Simulation summary

- clean Ge(111) 2×2 surface with Ge adatoms, reaction GeH3Cl(g) → GeH3* + Cl* (dissociative adsorption; GeH3 goes to the Ge rest atom and Cl to the Ge adatom) at an adatom and the nearest rest atom (bare Ge and bare Ge), slab model with a 1.66 nm² lateral cell: r2SCAN+rVV10 Ge-Ge distance at the transition state (a bond that the reaction forms) 2.89 Å, Cl-Ge distance at the transition state (a bond that the reaction forms) 2.75 Å, Ge-Cl distance at the transition state (a bond that the reaction breaks) 2.37 Å, lower bound on the transition state's imaginary frequency 86 cm-1